DFT results

crystal	theory	remark	zero-frequency dielectric constant
SnInWOx glass (Sn:In:W = 69:19:12)	DFT (r2SCAN)	a learned potential made the glass	14.5
Sn-doped In2O3 glass (15 cation % Sn)	DFT (r2SCAN)	a learned potential made the glass	16.6
amorphous Al74Y26 oxide	DFT (r2SCAN)	a learned potential made the glass	11.4
AlMgTiOx glass (Al:Mg:Ti = 57:35:8)	DFT (r2SCAN)	a learned potential made the glass	10.6